Computed values

crystal	system	method	remark	result
missing O atom near the interface of a SiO2 film on GaN(1-100)	interface 1, depth 4.5 Å into a-SiO2, 2 silicon neighbors	r2SCAN	one site in one model; shallow levels aren't counted	stable charge state q at EF = EV (GaN) 2 e; stable charge state at the CBM of GaN 0.00 e
Y2O3 glass	reaction Y-O + NH3 → Y-NH2 + H-O of one molecule with one Y-O bond, transition state at one 2.19 Å bond chosen for its low TS energy, attacked Y coordinated by 6 O, leaving O by 3 Y at 113° and 124° to that bond	r2SCAN+rVV10	a learned potential made the glass; other bonds change too; the attacked bond doesn't fully break	imaginary vibrational frequency with the remaining glass atoms frozen 422 cm-1; distance of the departing oxygen atom from the attacked yttrium atom 2.34 Å; distance between the attacked Y and the N of the molecule 2.70 Å; distance between the N of the molecule and the transferred H 1.37 Å; distance between the leaving O and the transferred H 1.14 Å
gaseous CuCl(OH)	name: chloro(hydroxo)copper	G0W0@ωB97X-D3(BJ)//ωB97X-D3(BJ)	not checked against measurements	EB of occupied level 19 (numbered from the HOMO, degenerate levels grouped) 24.5 eV; EB of occupied level 20 (numbered from the HOMO, degenerate levels grouped) 30.7 eV; EB of occupied level 21 (numbered from the HOMO, degenerate levels grouped) 31.4 eV
gaseous Rh(thd)	name: (2,2,6,6-tetramethyl-3,5-heptanedionato)rhodium	binary-encounter-Bethe (BEB) theory on G0W0 levels//ωB97X-D3(BJ)	not checked against measurements; a ground state's spin is unsure; spin-contaminated	Maxwell-averaged electron ionisation rate coefficient ⟨σv⟩ at Te = 2 eV 2.1e-15 m³/s; Maxwell-averaged electron ionisation rate coefficient ⟨σv⟩ at Te = 3 eV 1.2e-14 m³/s; Maxwell-averaged electron ionisation rate coefficient ⟨σv⟩ at Te = 5 eV 6.6e-14 m³/s; Maxwell-averaged electron ionisation rate coefficient ⟨σv⟩ at Te = 10 eV 3.1e-13 m³/s